{"formula": "gaseous NiCl2(NCMe)", "case": "name: (acetonitrile)dichloronickel", "xc": "G0W0@ωB97X-D3(BJ)//ωB97X-D3(BJ)", "remark": "not checked against measurements", "electron binding energy of occupied level 7, numbered downward from the highest with degenerate levels taken together [eV]": 10.9, "electron binding energy of occupied level 8, numbered downward from the highest with degenerate levels taken together [eV]": 11.0, "electron binding energy of occupied level 9, numbered downward from the highest with degenerate levels taken together [eV]": 11.2, "electron binding energy of occupied level 10, numbered downward from the highest with degenerate levels taken together [eV]": 11.2, "electron binding energy of occupied level 11, numbered downward from the highest with degenerate levels taken together [eV]": 11.5, "electron binding energy of occupied level 12, numbered downward from the highest with degenerate levels taken together [eV]": 11.6}
{"formula": "gaseous ZrOF", "case": "name: fluorooxozirconium", "xc": "G0W0@ωB97X-D3(BJ)//ωB97X-D3(BJ)", "remark": "not checked against measurements", "electron binding energy of occupied level 7, numbered downward from the highest with degenerate levels taken together [eV]": 34.3, "electron binding energy of occupied level 8, numbered downward from the highest with degenerate levels taken together [eV]": 38.1, "electron binding energy of occupied level 9, numbered downward from the highest with degenerate levels taken together [eV]": 38.8}
{"formula": "gaseous MoO2Cl(OEt)", "case": "name: chloro(ethoxo)dioxomolybdenum", "xc": "G0W0@ωB97X-D3(BJ)//ωB97X-D3(BJ)", "remark": "not checked against measurements", "electron binding energy of occupied level 7, numbered downward from the highest with degenerate levels taken together [eV]": 14.6, "electron binding energy of occupied level 8, numbered downward from the highest with degenerate levels taken together [eV]": 14.7, "electron binding energy of occupied level 9, numbered downward from the highest with degenerate levels taken together [eV]": 15.0, "electron binding energy of occupied level 10, numbered downward from the highest with degenerate levels taken together [eV]": 15.8, "electron binding energy of occupied level 11, numbered downward from the highest with degenerate levels taken together [eV]": 17.1, "electron binding energy of occupied level 12, numbered downward from the highest with degenerate levels taken together [eV]": 21.4}
{"formula": "gaseous CF3CO", "case": "name: trifluoroacetyl radical", "xc": "G0W0@ωB97X-D3(BJ)//ωB97X-D3(BJ)", "remark": "not checked against measurements", "electron binding energy of occupied level 7, numbered downward from the highest with degenerate levels taken together [eV]": 16.7, "electron binding energy of occupied level 8, numbered downward from the highest with degenerate levels taken together [eV]": 17.0, "electron binding energy of occupied level 9, numbered downward from the highest with degenerate levels taken together [eV]": 17.8, "electron binding energy of occupied level 10, numbered downward from the highest with degenerate levels taken together [eV]": 18.6, "electron binding energy of occupied level 11, numbered downward from the highest with degenerate levels taken together [eV]": 19.1, "electron binding energy of occupied level 12, numbered downward from the highest with degenerate levels taken together [eV]": 21.3}